Simulation summary

| Compound | System | Theory | Remark | Result |
|---|---|---|---|---|
| amorphous HfO2 with 6.7 F per nm² | reaction Hf(TMEDA)* + 4 F* → Hf vacancy + HfF4(TMEDA)(g) (TMEDA = tetramethylethylenediamine) at a top Hf atom (originally bonded to 5 F and 1 O), 1.19 nm² cell | HSE06-D3(BJ)//r2SCAN+rVV10 | not checked against measurements; a state may be metastable; one patch of a glass that a learned potential made; the surface is metastable, as it has a lower form | desorption energy of the etch product 4.12 eV |
| SiO2 glass of ordinary density modelled by the bond-switching method | one H2 molecule, guest in the most stable position of one cell, its centre 2.99 Å from the nearest atom of the empty glass, nearest guest–host pair H–O at 2.64 Å | rev-vdW-DF2 on r2SCAN+rVV10 geometries | not checked against measurements; the glass is a bond-switching model | solution energy (from the free gas, negative if bound) -0.12 eV |
| Co atom dissolved interstitially in amorphous TiO2 | charge state +2, averaged over the lowest-energy site in each cell | r2SCAN | this method missed its lab check; a learned potential made the glass | distance from Co to its nearest atom 1.98 Å |
| amorphous InGaZnO4 (cooled at 270 K/ps) | Zn atom (bonded to 4 O at 1.88 to 2.16 Å), defect-free, quenched sample 6 | LAK on r2SCAN geometries | such values missed their lab check; a learned potential made the glass | quadrupole coupling C_Q of ⁶⁷Zn 35.9 MHz |
| H_O (one H on an O site) in amorphous In-Ga-Zn oxide with In:Ga:Zn = 1:1:2 | - | HISS | a learned potential made the glass; not checked against measurements; leaves out levels buried in the valence band; some of its traps are shallow in r2SCAN, and may ionise in a larger cell | standard deviation over sites of the filled Kohn-Sham defect level (charge -1) 0.41 eV |
| amorphous In-Zn oxide (In:Zn = 1:3) | H atom (neighbours Zn at 1.65 Å (which has 4 O), Zn at 1.68 Å (3 O); nearest O at 2.53 and 2.75 Å) at an O vacancy holding one H (charge -1; as H on metal; the missing O was bonded to 4 Zn; nearest metals Zn at 1.3 Å, Zn at 1.7 Å, Zn at 1.7 Å, Zn at 2.8 Å and In at 3.3 Å) | r2SCAN | such values missed their lab check, which had only other elements; a learned potential made the glass; it may ionize in a larger cell; metals trap two of the electrons, and in HSE06 such forms are almost never as stable as charge +1; includes a lasting rearrangement of the glass | quadrupole coupling C_Q of ²H 0.064 MHz; field-gradient asymmetry η 0.43 |
| HCOOH(ads) → COOH(ads) + H(ads) on Mo(110) at a PhEt precoverage of 1.7 nm⁻² | 1.75 nm² cell, PhEt: ethylbenzene | r2SCAN+rVV10//rev-vdW-DF2 | not checked against measurements; the search may have missed a lower arrangement of the layer | reaction energy (each species adsorbed separately) -0.59 eV |
| unsupported 8-cation-layer (011) slab cleaved from ferroelectric o-ZrO2 (Pca21) | polar axis c, in-plane lattice relaxed, with areas as cut, with 1 × (OH⁻ added on the positive face and H⁺ added on the negative face) per 38 Å² cell | r2SCAN+rVV10 | not checked against measurements | surface energy (mean of both faces, relative to the crystal and free H2O at 0 K) 1.30 J/m2; energy relative to the bulk monoclinic (P21/c) phase and free H2O at 0 K 417.6 meV per cation; energy of the crystal that it was cut from relative to the bulk monoclinic (P21/c) phase 34.8 meV per cation |
| Al(CH3)3* + RuF5* → Al(CH3)3F* + RuF4* on RuAl(100) (Al termination) | - | harmonic transition-state theory on optB88-vdW//rev-vdW-DF2 | the same calculation in rev-vdW-DF2 missed its lab check on barriers; a lower minimum lies just before the saddle; DFT didn't follow the whole path | log10 of the forward rate constant in s⁻¹ (200 °C, per site at unit coverages) 11.2; log10 of the forward rate constant in s⁻¹ (300 °C, per site at unit coverages) 11.7; log10 of the forward rate constant in s⁻¹ (400 °C, per site at unit coverages) 12.1 |
| wurtzite-type CoO(0001) surface with a bridging OH coverage of 5.7 nm⁻² (model of the native oxide of Co) | reaction HfCl4 → HfCl4* (between the inhibitors) at a full inhibitor layer of aniline (bound by aniline + OH* → C6H6N* + H2O; 3.6 per nm²), 1.40 nm² supercell, gas pressure 10 Pa | transition-state theory on rev-vdW-DF2//r2SCAN+rVV10 | not checked against measurements; a lower path may exist; from a constrained structure, not a true saddle; the top may be a constrained point on the way into the layer; this method nearly closes the oxide's gap; with estimated vibrations | log10 of the net rate per site in s⁻¹, ignoring competing reactions (150 °C) -8.7; log10 of the net rate per site in s⁻¹, ignoring competing reactions (250 °C) -4.5; log10 of the net rate per site in s⁻¹, ignoring competing reactions (350 °C) -1.9 |
| CH3CH2CH3* dissociation into CH3CH2CH2* + H* on ScSi(010) (Sc/Si termination, c < a < b setting) | - | rev-vdW-DF2 | the program warned about an electronic state | C-H distance in the transition state (breaking bond) 1.73 Å; magnitude of the transition state's imaginary frequency (rigid slab) 1005 cm-1; net Bader charge on the adsorbate in the transition state -0.73 e; zero-point correction to the forward barrier -0.22 eV |
| calcium- and hafnium-codoped wurtzite AlN, with 8.33% and 8.33% of cation sites occupied, respectively | (0001) thin film under +3% biaxial strain, one quasirandom Al40Ca4Hf4N48 supercell | r2SCAN | not checked against measurements | static permittivity perpendicular to c (at fixed strain) 9.37; static permittivity along c (at fixed strain) 12.01 |
| freestanding (001)-oriented tetragonal Hf0.5Zr0.5O2 (P42/nmc) thin film with a thickness of 3 cation layers | indexed with a = 3.6 Å, b = 3.6 Å, c = 5.2 Å, alternating Hf/Zr layers, no adsorbates | r2SCAN+rVV10 | not checked against measurements | mean cation Bader charge in cation layer 1 (counted from the surface, mean of both faces) 2.59 e; mean cation Bader charge in cation layer 2 (counted from the surface, mean of both faces) 2.65 e |
| InGaZnO4:Ti (R3m, 25% substitution on the Ga site, [Ti] = 3.1×10²¹ cm⁻³) | crystal with separate Ga and Zn layers, neutral dopants in a periodic supercell, undoped r2SCAN lattice parameters, without SOC | r2SCAN | not checked against measurements; dopant states pin the Fermi level, so the carrier count is an estimate | Fermi level above the conduction band edge (undoped host with as many electrons in rigid bands) 1.442 eV; density of states at the Fermi level (undoped host with as many electrons in rigid bands) 2.3e+21 per eV per cm³ |
| amorphous In-Ga-Zn-O (In:Ga:Zn = 3:1:1) | O atom (bonded to 2 In and 2 Zn; 3.27 Å from the defect) at an O vacancy (charge +2; the missing O was bonded to 2 In, 1 Ga and 1 Zn; nearest metals Zn at 2.1 Å, In at 2.5 Å, In at 2.5 Å, Ga at 2.7 Å and In at 3.5 Å) | HSE06 on r2SCAN geometries | such values missed their lab check; a learned potential made the glass; includes a lasting rearrangement of the glass | quadrupole coupling C_Q of ¹⁷O 1.36 MHz |
| Si-N cleavage reaction in silicon nitride wet etching by aqueous HF2⁻ (model cluster Si(NH2)2(OH)-NHSiH3) | 3 additional explicit water molecules, 1 M etchant, associative mechanism | LC-ωPBE-D3(BJ)/SMD//B3LYP-D4 | this method missed its lab check; in ωB97M-V/SMD it lies below a neighboring minimum, so is no barrier from that side | Gibbs energy of the second transition state relative to the separated reactants (H transfer, 25 °C) 38.2 kJ/mol; Gibbs energy of the third transition state relative to the separated reactants (H transfer, 25 °C) 40.7 kJ/mol; Gibbs energy of the fourth transition state relative to the separated reactants (Si-N breaks, 25 °C) 11.6 kJ/mol |